Calculated properties

At the optB88-vdW//rev-vdW-DF2 level, the reaction CH3OH* → CH3O* + H* on Ru(10-15) precovered with 8.9 CO per nm² (1.35 nm² cell) (remark: not checked against measurements; the layer rearranges into a higher form than its reference, and a lower one may exist; the search may have missed a lower arrangement of the layer) shows a reaction energy (each species adsorbed separately) of -0.38 eV.

At the RPBE//rev-vdW-DF2 level, the reaction [CH3][N]1[SiH]2[N]([CH3])[C]12[CH3]* → cyclo[C(CH3)(NCH3)N(CH3)SiH]* on Co(0001) (remark: not checked against measurements) shows a reaction energy (each species adsorbed separately) of 1.78 eV.

At the r2SCAN+rVV10//rev-vdW-DF2 level, HCOOH(a) → COOH(a) + H(a) on the Rh(100) facet (remark: not checked against measurements) shows a reaction energy (each species adsorbed separately) of -1.00 eV.

At the rev-vdW-DF2 level, the reaction Pt(Cp)* + H* → Pt* + CpH* on Pt(111) (remark: this method puts whole depositions too far uphill) shows a reaction energy (each species adsorbed separately) of 0.21 eV.

At the RPBE//rev-vdW-DF2 level, CCCHCC(ad) → CCCCC(ad) + H(ad) on Al/Co-terminated CoAl(110) precovered with 3.3 × 10¹⁴ I atoms/cm² (0.91 nm² cell) (remark: not checked against measurements) shows a reaction energy (each species adsorbed separately) of 0.78 eV.

According to r2SCAN on r2SCAN+rVV10 geometries, the reaction Zn-O + HF → Zn-F + H-O of one molecule with one Zn-O bond in amorphous ZnSnO3 (mean over 3 typical bonds) (remark: the same calculation in r2SCAN+rVV10 missed its lab check on reaction energies; a learned potential made the glass; the search is unsure in glasses with a metal; many such bonds gave no path; at some sites the attacked bond doesn't fully break; at some sites it includes a lasting rearrangement of the glass) has a reaction energy (from the free gas and the empty glass, negative if favourable) of 0.06 eV.

According to r2SCAN+rVV10, the ligand transfer F* + HCOOH → HCOO* + HF, which hands HCOO to a top Hf atom (originally bonded to 6 F) on HfF4(100) (1.52 nm² cell) (remark: not checked against measurements; the product has a lower form) has a reaction energy (from the separated reactants to the separated products) of 0.01 eV and a desorption energy of the gaseous product of 1.21 eV.

According to rev-vdW-DF2, the reaction MoO2Br2* + SiCl3* → MoO2Br* + SiBrCl3* on Si-terminated Mo5Si3(110) (remark: this method puts whole depositions too far uphill) has a reaction energy (each species adsorbed separately) of 1.03 eV.

At the HSE06-D3(BJ)//r2SCAN+rVV10 with a CCSD(T) cluster correction level, the etch step (*N)2SiF2 + Cl(g) → (*N)SiClF2 + *N• (Cl• breaking the Si-N back bond, from the Si side; once the site has reacted with 1 HF; the site also has a dative bond to *NH2) on (0001)-oriented β-Si<sub>3</sub>N<sub>4</sub> with a mixed surface termination of F (6.0 per nm²) and NH (6.0 per nm²) (1.50 nm² cell) (remark: not checked against measurements; other bonds change too; without the halogen atom's spin-orbit coupling) shows a reaction energy (from the separated reactants to the product) of -0.36 eV.

At the rev-vdW-DF2//r2SCAN+rVV10 level, the reaction O-H* + AlMe2Cl → O-AlMeCl* + CH4 (first ligand exchange) on a-HfO<sub>2</sub> at a surface coverage of 6.7 OH/nm² (1.19 nm² cell) (remark: not checked against measurements; one patch of a glass that a learned potential made) shows a reaction energy (from the separated reactants to the separated products, at the best site found) of -3.15 eV.

At the RPBE//rev-vdW-DF2 level, the surface reaction CH<sub>3</sub>C(CH<sub>3</sub>)NCCH<sub>3</sub>_ads → CH<sub>3</sub>C(CH<sub>3</sub>)N_ads + CH<sub>3</sub>C_ads on Ni<sub>2</sub>Al<sub>3</sub>(10-11), Al termination (remark: not checked against measurements) shows a reaction energy (each species adsorbed separately) of -1.35 eV.

According to r2SCAN on r2SCAN+rVV10 geometries, the reaction B-N + CH3OH → B-OCH3 + H-N of one molecule with one B-N bond in a-SiBCN containing 8 at.% H (Si<sub>28</sub>B<sub>24</sub>N<sub>54</sub>C<sub>8</sub>H<sub>10</sub> cell) (lowest found in a search over such bonds) (remark: the same calculation in r2SCAN+rVV10 missed its lab check on reaction energies; the glass is a bond-switching model; this glass's gap and easiest reactions may be those of defects; the attacked bond doesn't fully break) has a reaction energy (from the free gas and the empty glass, negative if favourable) of -2.12 eV.

According to RPBE//rev-vdW-DF2, cyclo[C(O)CCHCHCCCH<sub>2</sub>CH<sub>2</sub>]_ad → CHCHCC(O)CH<sub>2</sub>CH<sub>2</sub>CC_ad on the (100) surface of Ir (remark: not checked against measurements) has a reaction energy (each species adsorbed separately) of -0.67 eV.

At the RPBE//rev-vdW-DF2 level, HCN(ads) → CH(ads) + N(ads) on tetragonal WSi<sub>2</sub>(112) (Si termination, N precoverage 12.1 nm⁻²) (1.24 nm² cell) (remark: not checked against measurements; the surface itself rearranges; the layer rearranges into a lower form than its reference; the layer rearranges into a higher form than its reference, and a lower one may exist; the layer has a lower arrangement that the search missed; may include a further rebuilding of the surface) shows a reaction energy (each species adsorbed separately) of 0.09 eV.

At the r2SCAN+rVV10 level, the etch step *TiF + *F → TiF2(g) (the Ti is an adatom, and takes F from the terrace) on Ti(0001) with a terrace F density of 3.4 per nm² (1.19 nm² cell) (remark: not checked against measurements; r2SCAN+rVV10's magnetism here may be an artefact; the open-shell product is less sure) shows a reaction energy (to the separated products) of 4.30 eV, a desorption energy of the gaseous product of 4.05 eV and a desorption energy of the gaseous product (from its lowest adsorbed form found) of 4.16 eV.

At the RPBE//r2SCAN+rVV10 level, the etch step (*O)2SiF2 + HCl(g) + NH3(g) → (*O)SiClF2 + *OH + NH3(g) (HCl breaking the Si-O back bond, with NH3 as the proton's relay; once the site has reacted with 1 HF) on amorphous SiO2 with 4.1 OH per nm² (at the Si that starts bonded to F at 1.57, F at 1.58, O at 1.60 and O at 1.61 Å, whose 1.61 Å bond breaks, 1.45 nm² cell) (remark: not checked against measurements; one patch of a glass that a learned potential made; one site of one small amorphous model; the surface is metastable, as it has a lower form) shows a reaction energy (from the separated reactants to the separated products) of 0.05 eV.

According to RPBE//rev-vdW-DF2, the step CH<sub>3</sub>OH* → CH<sub>3</sub>* + OH* on the θ phase of CuAl<sub>2</sub>, (101) facet, Al/Cu-terminated (remark: not checked against measurements) has a reaction energy (each species adsorbed separately) of -1.32 eV.

According to rev-vdW-DF2, the reaction Ta((CH3)3CN)(N(CH3)2)3* → Ta(N(CH3)2)3* + (CH3)3CN* on N-terminated ε-TaN(10-11) (remark: this method puts whole depositions too far uphill) has a reaction energy (each species adsorbed separately) of -1.48 eV.

At the rev-vdW-DF2 level, Al(CH<sub>3</sub>)F* dissociation to Al(CH<sub>3</sub>)* + F* on the (110) face of Al-terminated D0₂₃ (ZrAl3-type) ZrAl<sub>3</sub> (remark: this method puts whole depositions too far uphill) shows a reaction energy (each species adsorbed separately) of 0.18 eV.

At the optB88-vdW//rev-vdW-DF2 level, the reaction Al(EtCp)Cl* → AlCl* + (EtCp)* on Al-terminated NiAl(100) (remark: this method puts whole depositions too far uphill; an adsorbate's ring lies on the surface, and has nearly left its metal) shows a reaction energy (each species adsorbed separately) of -0.86 eV.

According to ωB97M-V//r2SCAN+rVV10, the etch step *Ga + *NH2 + HI(g) → *Ga-I + NH3(g) (HI turning NH2 into NH3) on GaN(0001) with 75% of the surface Ga atoms terminated by NH<sub>2</sub> and 25% by NH<sub>3</sub> (1.05 nm² cell) (remark: not checked against measurements; the polar slab has an unscreened field) has a reaction energy (from the separated reactants to the separated products, at the best site found) of -0.97 eV and a reaction energy (from the separated reactants to the adsorbed products, before desorption) of -0.77 eV.

At the r2SCAN+rVV10//rev-vdW-DF2 level, NH<sub>3</sub>* + Br* -> NH<sub>2</sub>* + HBr* on Si/Ti-terminated C54 TiSi<sub>2</sub> (131) (lattice parameters a < b < c) (remark: not checked against measurements) shows a reaction energy (each species adsorbed separately) of 1.84 eV.

According to r2SCAN+rVV10, the reaction O-H* + ZnEt2 → O-ZnEt* + C2H6 (first ligand exchange) on hydroxylated (110) face of rutile SnO<sub>2</sub> with 4.7 terminal OH and 4.7 bridging OH per nm² (1.29 nm² cell) (remark: not checked against measurements; sensitive to the slab's thickness) has a reaction energy (from the separated reactants to the separated products) of -1.54 eV, a reaction energy (from the separated reactants to the separated products, at the best site found) of -1.90 eV, a reaction energy (from the separated reactants to the adsorbed products, before desorption) of -1.83 eV and a desorption energy of the gaseous product of 0.29 eV.

At the rev-vdW-DF2 level, the reaction Zr(CH3)2Cp2* → Zr(cyclo[CCHCHCHCH])(CH3)2(Cp)* + H* on Si-terminated ZrSi2(021) (axes c < a < b) (remark: this method puts whole depositions too far uphill) shows a reaction energy (each species adsorbed separately) of -0.73 eV.